Calculated properties

According to rev-vdW-DF2, a single Nb dopant replacing a host atom 4.4 Å under the Ru(10-11) surface (remark: this method missed its lab check on pure metals) has a substitution energy (Nb taken from solid Nb, Ru returned to solid Ru) of -0.60 eV.
According to BEEF-vdW on rescaled rev-vdW-DF2 geometries, Hf in place of one Si atom 0.3 Å below the Si-terminated C49-TiSi2(021) surface (axes a < c < b) (remark: the same calculation in rev-vdW-DF2 missed its lab check on pure metals; the real surface would probably be partly covered by its own adatoms) has a substitution energy (Hf taken from solid Hf, Si returned to solid Si) of 0.80 eV and a segregation energy (from the like site 5.1 Å deep, negative if this site is favored) of -1.13 eV.
At the rev-vdW-DF2 level, the ZrSi2(021) slab with one Ir atom substituted at the Zr site 4.6 Å below its Si-terminated surface (axes c < a < b) (remark: this method missed its lab check on pure metals) shows a substitution energy (Ir taken from solid Ir, Zr returned to solid Zr) of 2.84 eV.
According to RPBE on rescaled rev-vdW-DF2 geometries, Mo substituting for one Ru atom in the top layer of the Al/Ru-terminated RuAl(110) surface (remark: the same calculation in rev-vdW-DF2 missed its lab check on pure metals) has a substitution energy (Mo taken from solid Mo, Ru returned to solid Ru) of 0.69 eV and a segregation energy (from the like site 4.2 Å deep, negative if this site is favored) of -0.36 eV.